Simulation summary

Crystal	Space group	Case	Method	Remark	Result
one Ru atom on free-standing monolayer 1H-MoSe2 with two neighbouring empty Se columns	-	at its deepest site	r²SCAN+rVV10	-	distance from the sheet's mid-plane 1.35 Å; Bader charge of Ru -0.09 e; Hirshfeld moment of Ru 0.00 μB; net spin moment 0 μB; shortest Ru-Mo distance 2.28 Å; shortest Ru-Se distance 2.43 Å
decomposition of chemisorbed or physisorbed AlH₂Cl to surface-bound AlH₂ and Cl on Al/Rh-terminated RhAl(110)	-	-	RPBE//rev-vdW-DF2	-	activation barrier from the adsorbed reactant 0.85 eV; energy of the transition state relative to the gas-phase reactant -1.73 eV
monoclinic HfO₂	P2₁/c, #14	N(O)-N(O), charge -1, spin 1/2, on the O site with 4 Hf at a mean 2.20 Å and the O site with 4 Hf at a mean 2.20 Å, about Ci symmetry, nucleus: O with 3 Hf at 2.04 to 2.15 Å, 2.97 Å from the atom with the most spin, mean of 2 alike	PBEsol on HSE06 geometries	this charge is never the stable one	isotropic ¹⁷O hyperfine coupling a -1.73 MHz; axial ¹⁷O hyperfine coupling b (A∥ = a + 2b) -2.52 MHz; quadrupole coupling eQVzz/h of ¹⁷O -0.57 MHz; net spin on the atom (in its Voronoi cell) 0.017 electrons
N dopant at the O site of amorphous Ga-Zn-O with cation ratio Ga:Zn = 1:1	-	first shell of the O site before the defect is introduced: Ga at 1.79 Å, Zn at 1.90 and 1.95 Å	HSE06 (relaxed in HSE06)	a learned potential made the glass; not checked against measurements, and a related check on crystals missed; the RPA puts such levels lower in energy; one site in one model; includes a lasting rearrangement of the glass	transition level below conduction band (+1/-1) 1.16 eV
the gas-phase reaction SiF3(NHEt) → SiF3 + NHEt	-	-	ωB97M(2)//PBE0-D3(BJ)	not checked against measurements	bond dissociation enthalpy at 298 K 471.4 kJ/mol
Ru(0001), with a quarter layer of O in hcp hollows (2×2)	-	tetrakis(dimethylamido)hafnium adsorbed, 1.01 nm² cell	r²SCAN+rVV10	crowded by its periodic images	shortest distance from the molecule's Hf to the surface's O 2.18 Å; shortest distance from the molecule's Hf to the surface's Ru 2.84 Å; shortest distance from the molecule's N to the surface's Ru 2.25 Å; elongation of the molecule's most stretched Hf-N bond on adsorption 17 %; net Bader charge of the adsorbed molecule 0.32 e
one Sn adatom on free-standing graphene with a ring vacancy, i.e. six atoms of one hexagon missing	-	adatom at its binding site	r²SCAN+rVV10	-	Bader charge of Sn 1.09 e; Hirshfeld moment of Sn 0.00 μB; net spin moment 0 μB; shortest Sn-C distance 2.21 Å
dissociation of aqueous [Pd(C₂H₃N₃)(H₂O)₃]²⁺ into [Pd(C₂H₃N₃)(OH)(H₂O)₂]⁺ and H⁺	-	ligand, in any protonation state: 1,2,4-triazole	r²SCAN-D4/SMD//B3LYP-D4 with no outer waters and a literature proton hydration energy	the same calculation in ωB97M-V/SMD missed its lab check; the method's mean absolute error on like measurements is 4.0 log units	pKa at 25 °C -0.6
third transition state (TS3) on the pathway in which OH⁻ attacks SiH₃-SnH₃ (a cluster representing SiGeSn) in water and cleaves its Si–Sn bond	-	3 further explicit waters, etchant at 1 mol/L, associative path; at this point: H transfer	ωB97M-V/SMD//B3LYP-D4	-	intrinsic atomic orbital charge on the central Si 1.01 e; intrinsic atomic orbital charge on the leaving Sn 0.23 e
amorphous In-Ga-Zn oxide (In:Ga:Zn = 1:3:2)	-	Zn atom (with a share of the trapped electrons; neighbours O at 1.98, 2.04 and 2.19 Å; nearest metal Ga at 2.37 Å; 2.45 Å from the defect) at interstitial H (charge -1; as a hydroxyl; nearest metals Ga at 2.3 Å, Zn at 2.5 Å, Ga at 2.8 Å, Zn at 2.8 Å and Ga at 2.9 Å)	r²SCAN	not checked against measurements; a learned potential made the glass; metals trap two of the electrons, and in HSE06 such forms are almost never as stable as charge +1; without the cell's charged background, about 0.2 eV higher per unit of positive charge; with the core hole its sign may differ	initial-state Zn 1s binding-energy shift (relative to its element's mean in the defect-free film) 0.69 eV; initial-state Zn 1s binding-energy shift (relative to the same atom without the defect) -0.03 eV
gaseous SbFBr2⁺	-	doublet, cation of: dibromofluoroantimony	ωB97X-D3(BJ)	-	Hirshfeld charge on the Sb atom 0.80 e; Hirshfeld charge on the F atom -0.19 e; Hirshfeld charge on each Br atom 0.20 e; Hirshfeld spin population on the Sb atom 0.00; Hirshfeld spin population on the F atom 0.00; Hirshfeld spin population on each Br atom 0.50
AlN, layered hexagonal, buckling suppressed by constraint, cation-site dopants B (8.33%) and Lu (8.33%)	-	stress-free, Al₄₀B₄Lu₄N₄₈ SQS supercell, one configuration	LDA	not checked against measurements	energy relative to the wurtzite phase 230.4 meV per formula unit
Ni(CH2CHCH2)Cp adsorbed on Ni/Si-terminated NiSi(111)	-	-	RPBE//rev-vdW-DF2	the same calculation in rev-vdW-DF2 missed its lab check	formation energy (against Ni(CH2CHCH2)Cp(g)) -0.57 eV; formation energy (against Ni(s), CH4(g) and H2(g)) 10.06 eV
Cl at the coincidence interface of Ru(0001) with β-Si₃N₄(0001)	-	one solute atom per 1.58 nm², with Si₃N₄ strained 2.6% and 2.6% to fit a 25:3 surface-cell match at 30° rotation	r²SCAN	this method missed its lab check; an idealized interface, with no sites tried inside the Si3N4	Rice-Wang change in the work of separation per solute atom (negative if embrittling) (solute on the Ru fracture surface) -3.40 eV; change in the work of separation per area (solute on the Ru fracture surface) -0.34 J/m²
clean Si(111)-2×2 with adatoms	-	band of the symmetric Si-H stretch of SiH3 bonded to Si (2 modes per cell) at the reacting site after the step Si2H6(g) → SiH3* + SiH3* (at an adatom and the nearest rest atom (bare Si and bare Si)), 1.5 nm² supercell	r²SCAN+rVV10	the product may have lower forms	mean length of the stretching bonds 1.486 Å; Cartesian force constant between the bond's two atoms (along the bond) 16.6 eV/Å²
polar orthorhombic (Pca21) HfO2 with Sr on 3.12% of the cation sites and compensating vacancies on 1.56% of the O sites	-	(001) film at -2% biaxial strain, one quasi-random Hf31SrO63 cell	r²SCAN+rVV10	-	effective coordination number of Sr 6.2; mean bond length of Sr 2.418 Å; effective coordination number of Hf 6.7; mean bond length of Hf 2.113 Å; effective coordination number of O 3.4; mean bond length of O 2.113 Å
gaseous OCH3⁻	-	singlet, anion of: methoxy radical	ωB97X-D3(BJ)	-	Hirshfeld charge on the CH3 group -0.35 e; Hirshfeld charge on the O atom -0.65 e
gas-phase reaction Al(C2H5)3 → AlH(C2H5)2 + C2H4	-	-	r²SCAN+rVV10//PBE0-D3(BJ)	the same calculation in ωB97M-V missed its lab check	reaction enthalpy at 298 K 128.5 kJ/mol
wurtzite Al0.83Sc0.17N with Y on 4.17% of the cation sites	-	stress-free, one quasi-random Al38Sc8Y2N48 cell, uniform polarization reversal through the layered hexagonal structure	PBEsol	the same calculation in r2SCAN+rVV10 missed its lab check; real films switch at far lower fields	intrinsic coercive field from the path's steepest slope (forward) 17.3 MV/cm; intrinsic coercive field from the path's steepest slope (backward) 17.2 MV/cm
A-La₂O₃	-	Mn(La), total spin moment of 2 μB in the +2 charge state and 3 μB in the +1 charge state	HSE06	one charge is never the lowest (negative U); such energies were too low in their lab check	vertical emission energy if radiative (electron capture at charge +2) 2.12 eV; vertical photoionization energy (electron release from charge +1) 5.13 eV
glassy Ga₂O₃	-	O atom (bonded to 3 Ga; 3.83 Å from the defect) at an O vacancy holding two H (charge +2; as one H on metal and a hydroxyl; the missing O was bonded to 4 Ga; nearest metals Ga at 1.8 Å, Ga at 2.1 Å, Ga at 2.2 Å, Ga at 2.4 Å and Ga at 3.3 Å)	r²SCAN	not checked against measurements; a learned potential made the glass; without the cell's charged background, about 0.2 eV higher per unit of positive charge; with the core hole its sign may differ	initial-state O 1s binding-energy shift (relative to its element's mean in the defect-free film) 0.24 eV; initial-state O 1s binding-energy shift (relative to the same atom without the defect) 0.16 eV
pseudomorphic Ni film on W(100)	-	-	r²SCAN+rVV10	this method missed its lab check on wetting; the slab's magnetism may be an artefact	energy per atom to add monolayer 1 from the unstrained bulk metal (negative if it wets) -0.77 eV; energy per atom to add monolayer 2 from the unstrained bulk metal -0.09 eV; energy per atom to add monolayer 3 from the unstrained bulk metal 0.38 eV; change in surface energy from the first monolayer, against the bulk metal -1.23 J/m²; binding energy per atom of the first monolayer against free atoms (positive if bound) 5.62 eV; energy per atom to bury the first monolayer under the substrate's top layer 1.17 eV
hydrogen-passivated Ge(100)-2×1 surface with one hydrogen atom on each dimer atom	-	etch step (*Ge)GeF3 + H2O(g) → *GeH + GeF3(OH)(g) (H2O breaking the last Ge-Ge back bond; once the site has reacted with 2 HF), 1.28 nm² supercell	HSE06-D3(BJ)//r²SCAN+rVV10	r2SCAN+rVV10 missed its lab check on barriers; may include the relief of strain in an etched pit	reverse barrier (from the adsorbed products) 1.84 eV
the gas-phase reaction Al(dmap)I2 → Al(CH3N(CH2)CH2CH(CH3)O)I + HI	-	dmap: 1-dimethylamino-2-propoxide	CCSD(T)//PBE0-D3(BJ)	not checked against measurements	reaction enthalpy at 298 K 280.4 kJ/mol